First-principles data

Q: What does LAK on r2SCAN geometries give for an In atom (bonded to 5 O; to 6 O without the defect; 2.27 Å from the defect) at an O vacancy (charge 0; the missing O was bonded to 2 In, 1 Ga and 1 Zn; nearest metals Zn at 1.5 Å, Ga at 1.6 Å, In at 2.3 Å, In at 2.6 Å and Zn at 3.8 Å) in a-InGaZnO4 (low density, 5.53 g/cc) (remark: such values missed their lab check, which had only other elements; a learned potential made the glass)?
A: The nuclear quadrupole interaction constant C_Q(¹¹⁵In) is 129 MHz.